DFT results

SCAN run on MgO6Sn5 in #99 finished: hole eff. mass (directional harmonic avg.) = 1.312 m_0
DFT (LDA) run on CoHf2NiSi2 in #160, under uniaxial strain of +0.5% in the [0001] direction finished: average DOS within approximately ±0.2 eV of the Fermi level = 1.382 states/eV per atom, maximum local spin moment = 0.000 μB